Simulation summary

Crystal; Symmetry; Case; Functional; Remark; Result
NbAl3; I4/mmm; D022 structure, in shear on (110) along [1-11], other stresses relaxed; r2SCAN; -; "volume change (at 1.4% shear strain) 0.0 %; volume change (at 3.5% shear strain) 0.1 %; volume change (at 7% shear strain) 0.3 %; volume change (at 10.5% shear strain) 0.6 %; volume change (at 14% shear strain) 1.2 %; volume change (at 17.5% shear strain) 1.8 %"
gas-phase oxidative addition Rh(MeCp) + PH3 → RhH(MeCp)(PH2); -; -; CCSD(T)//ωB97X-D3(BJ); the same calculation in ωB97M-V missed its lab check on transition metals' reaction enthalpies; reaction enthalpy at 298 K -217.9 kJ/mol